First-principles data

* VMnLiF6 [P42nm, tetragonal]: PBEsol+U maximum polar-mode LO frequency ωLO 604 cm⁻¹
* cubic Sn2K2O3: DFT-r2SCAN maximum polar-mode LO frequency ωLO 701 cm⁻¹